Simulation summary

Compound, Space group, Method, Shear modulus μ [GPa], Young's modulus E [GPa], Poisson's ratio, ρ_calc [g cm⁻³], Modulus of hydrostatic compression [GPa], Elastic anisotropy (universal index)
IrNa6O6, R-3, r²SCAN, 34.5, 83.8, 0.21, 4.27, 44.4, 1.6